AlN, Ca–Ge defect pair (Ca_{Al}–Ge_{Al}), charge 0, atom: Ge with 4 N at 1.81 to 1.89 Å, part of the defect by HSE06 ΔSCF on r2SCAN geometries (remark: such values missed their lab check) → Ge 2p BE shift referenced to the germanium-on-aluminum defect with charge +1 -0.64 eV
Ge, In–vacancy defect pair (In_{Ge}–V_{Ge}), at the measured lattice, charge -3, atom: Ge with 3 Ge at 2.46 to 2.49 Å and 1 In at 2.83 Å, 2.2 Å from the defect by HSE06 ΔSCF on r2SCAN geometries (remark: such values missed their lab check; one k-point can split like atoms by about 0.3 eV; less sure, as charge may have moved towards the hole) → ΔBE(Ge 2p) vs. defect-free bulk -1.09 eV